Calculated properties

With r2SCAN+D3(BJ)-ATM, we obtain for BiTaK2O6 (space group No. 38) (remark: doubtful) a density of states within about 0.2 eV of the Fermi level of 0.073 states/eV per atom. Calculations on Ni2PdPtSi4 (space group No. 6) (biaxial ε_∥ = +1.2%, (001) plane) with GGA-PBE yield a density of states within about 0.2 eV of the Fermi level of 0.263 states/eV per atom, an energy relative to the unstrained cell of 2.879 meV/atom and a mean in-plane stress, positive in tension of 2.915 GPa. With r²SCAN, we obtain for SnPbBa2Se6 (space group No. 123) (remark: doubtful) a density of states within about 0.2 eV of the Fermi level of 0.545 states/eV per atom. With GGA-PBE, we obtain for FeNiB2 (space group I-4m2) (-2.4% biaxial strain in the (001) plane) a density of states within about 0.2 eV of the Fermi level of 0.571 states/eV per atom, a spin polarisation near the Fermi level of -21.21 %, a largest spin moment on one atom of 1.191 μB, an energy relative to the unstrained cell of 13.39 meV/atom and a mean in-plane stress, positive in tension of -11.33 GPa. With PBE+D3(BJ), we obtain for SnVS4 (space group No. 12) (under uniaxial strain of +2.4% in the [001] direction, other dimensions fixed) a density of states within about 0.2 eV of the Fermi level of 0.462 states/eV per atom, a spin polarisation near the Fermi level of 53.83 %, a largest spin moment on one atom of 0.746 μB, an energy relative to the unstrained cell of 4.609 meV/atom and a uniaxial stress, positive in tension of 3.281 GPa. Calculations on Ir2RuSi6 (space group No. 139) with GGA-PBEsol yield a density of states within about 0.2 eV of the Fermi level of 0.436 states/eV per atom. Calculations on SnNa2GeCl6 (space group No. 123) (P = 8 GPa) with optB88-vdW yield a density of states within about 0.2 eV of the Fermi level of 0.079 states/eV per atom. With PBE+rVV10L, we obtain for Pb3SiGe4 (space group No. 156) (under uniaxial strain of +1.5% in the [1-100] direction, other dimensions fixed) a density of states within about 0.2 eV of the Fermi level of 0.153 states/eV per atom. Calculations on CuAuAs (space group No. 129) with WC yield a density of states within about 0.2 eV of the Fermi level of 0.358 states/eV per atom. Calculations on AlGa2InSe6 (space group No. 146) (biaxial ε_∥ = +1.6%, (0001) plane) with r²SCAN (remark: doubtful) yield a density of states within about 0.2 eV of the Fermi level of 0.007 states/eV per atom. Calculations on ReWS4 (space group No. 187) (in the WReSe4 lattice) with rev-vdW-DF2 yield a density of states within about 0.2 eV of the Fermi level of 0.440 states/eV per atom. With GGA-PBE, we obtain for InLi3 (space group No. 225) a density of states within about 0.2 eV of the Fermi level of 0.405 states/eV per atom, a mean Fermi velocity of 8.387 10⁵ m/s, a shear modulus (Hill average) of 14.72 GPa, a Young's modulus (Hill average) of 37.08 GPa, an elastic constant C11 of 33.32 GPa and an elastic constant C12 of 21.86 GPa.